First-principles data

DFT (PBEsol) run on BaSr2Mn2Si4O14 (space group C2), neutral Mn vacancy (10-fold site), 46-atom cell, from the pure elements finished: defect formation energy = 4.12 eV
HSE06 hybrid DFT run on Rb₂LiAlF₆ (space group P3̄m1), silicon at the aluminum position (Si_Al), 1 in 6 (remark: doubtful: it includes the strain energy of another functional's geometry) finished: ΔE_sub = 5.50 eV
r2SCAN meta-GGA run on Co₃Ag₂Al(100) surface (space group C2/m), 12.2 Å film finished: total magnetic moment per atom = 0.90 Bohr magnetons per atom
DFT (PBEsol) run on ordered InP₀.₂₅As₀.₇₅(010) surface (space group Pmn2₁), 17.1 Å film finished: E_vac − E_VBM = 4.88 eV
r2SCAN meta-GGA run on Ti₂W₃C₂N₃ (space group P3m1), oxygen at the carbon position (O_C) (next to 6 W), 1 in 8 finished: a-axis length = 2.902 Å, unit-cell parameter c = 14.05 Å, mean dopant–neighbour distance over the 6 closest atoms = 2.233 Å, atomic volume change ΔΩ/Ω_0 = 0.156 %
vdW-DF2 run on Ta₅Ga₂C₃ (space group R3̄m) (remark: doubtful: it includes the strain energy of another functional's geometry) finished: formation energy = -0.40 eV/atom
r2SCAN meta-GGA run on CoAg₃Cu₂(112̄0) surface (space group P3m1), 6.8 Å film (remark: doubtful) finished: spin polarisation of the electronic states near the Fermi level = -32.54 %
r2SCAN meta-GGA run on LaRuIrGa2 (space group I-4m2), (100) surface, 6.5 Å film (remark: doubtful: it includes the strain energy of another functional's geometry) finished: surface energy γ = 1.78 J/m^2
DFT (PBEsol) run on Al₆BP₇ (space group R3m), selenium at the phosphorus position (Se_P) (site 4 of 7), 1 in 21 finished: ΔE_sub = 0.52 eV
optB88-vdW run on Zr₃C₂Sn (space group P6₃/mmc), hafnium at the zirconium position (Hf_Zr) (3-fold site), 1 in 18 finished: D(E) averaged from about 0.4 eV below to about 0.4 eV above E_F = 0.275 states/eV per atom
DFT-LDA run on TiTaAl (space group P63/mmc) (remark: doubtful: it includes the strain energy of another functional's geometry) finished: formation energy = -0.30 eV/atom
HSE06 hybrid DFT run on Ba₃Hf₂ZrO₉ (space group P3̄m1), tantalum at the hafnium position (Ta_Hf), 1 in 6 finished: calculated maximum bandgap in the neighbourhood of the Fermi energy = 4.679 eV, calculated occupied-unoccupied gap = 0.000 eV
HISS run on Pd2Cu7 (space group P-31m) finished: calculated VBM–CBM gap = 0.00 eV
DFT (PBEsol) run on Mn₃Fe₄(112̄0) surface (space group R3m), 6.1 Å film (remark: not the ground state; doubtful) finished: calculated VBM–CBM gap = 0.00 eV
SOGGA11 run on Ca6GeO8 (space group Fm-3m), neutral Ge interstitial, 30-atom cell finished: net spin magnetization integrated over the cell = 0.000 μB, maximum atom-resolved spin moment = 0.000 μB
r2SCAN+D3(BJ) run on MgGeO₃ (magnesium metagermanate) (space group P2₁/m) finished: formation energy = -2.37 eV/atom [lab value: MgGeO3 (phase not stated): formation enthalpy = -1208.3 kJ/mol, or -2.5046 eV/atom (298 K)]
r2SCAN+SOC run on Sr₂Pt₃Zn₆(101̄0) surface (space group P6̄2m), 13.3 Å film (remark: doubtful: it includes the strain energy of another functional's geometry) finished: surface energy γ = 0.97 J/m^2
DFT (PBEsol) run on V₃Ru(110) surface (space group Fm3̄m), 8.4 Å film finished: D(E) averaged from about 0.2 eV below to about 0.2 eV above E_F = 1.081 states/eV per atom
vdW-DF run on Sc2PtSn (space group P4/mmm), (110) surface, 6.9 Å film finished: D(E) averaged from about 0.2 eV below to about 0.2 eV above E_F = 0.580 states/eV per atom
optPBE-vdW run on CaRuO3, (001) film, about 8 Å thick (remark: doubtful) finished: D(E) averaged from about 0.2 eV below to about 0.2 eV above E_F = 0.508 states/eV per atom, spin polarisation of the electronic states near the Fermi level = -19.93 %, maximum atom-resolved spin moment = 1.297 μB
HSE06 hybrid DFT run on Hf2Pd2Au, (001) film, about 10 Å thick (on the ordered crystal's own axes) finished: calculated VBM–CBM gap = 0.00 eV
rev-vdW-DF2 run on IrSn4 (space group P4/nbm) (remark: doubtful: it includes the strain energy of another functional's geometry) finished: formation energy = -0.23 eV/atom
optB88-vdW run on MoAs₂ (molybdenum diarsenide) (space group Cmc2₁), (010) face, 11.7 Å film finished: D(E) averaged from about 0.2 eV below to about 0.2 eV above E_F = 0.323 states/eV per atom
HSE06 hybrid DFT run on Sr₂CuFeO₃S(100) surface (space group P4/nmm), 3.8 Å film (remark: doubtful: a reported test of magnetic order or of stability may not show what is said of it) finished: calculated VBM–CBM gap = 0.00 eV
DFT (PBEsol) run on Ca₅Si₂Bi (space group Fmmm), neutral calcium antisite on the bismuth site (Ca_Bi), 32-atom cell, from the pure elements finished: defect formation energy = 4.23 eV
DFT-LDA run on NaSr₃Sb₂H(100) surface (space group Immm), 11.8 Å film (remark: doubtful: it includes the strain energy of another functional's geometry) finished: surface energy γ = 1.03 J/m^2
PET-OMAD-S (machine-learned potential) run on Nb₂Mo₃S₇Se₃, neutral niobium antisite on the selenium site (Nb_Se) (site 2 of 3) in a sheet, 30-atom cell, from the pure elements finished: defect formation energy = 3.36 eV
r2SCAN meta-GGA run on zircon gadolinium vanadate, barium at the gadolinium position (Ba_Gd), 1 in 6 finished: ΔE_sub = 5.46 eV
r2SCAN meta-GGA run on LaCu₄AsP₂ (space group P4/nmm), neutral lanthanum vacancy (V_La), 32-atom cell, from the pure elements finished: defect formation energy = 3.79 eV
r2SCAN+D3(BJ) run on Ta₂PTe₇I₂ (space group P1), close pair finished: defect–defect interaction energy (negative if attractive) = -0.566 eV
HSE06 hybrid DFT run on Ti₃Ir₂Sn₃ (space group P6̄2m), tungsten at the titanium position (W_Ti), 1 in 9 (remark: doubtful: the average over energy may be far from the value at the Fermi level itself, and can even change the other way) finished: D(E) averaged from about 0.4 eV below to about 0.4 eV above E_F = 0.515 states/eV per atom
HSE06 hybrid DFT run on Mg₂CdZnO₄ (space group Pm) finished: calculated maximum bandgap in the neighbourhood of the Fermi energy = 2.776 eV, calculated occupied-unoccupied gap = 2.776 eV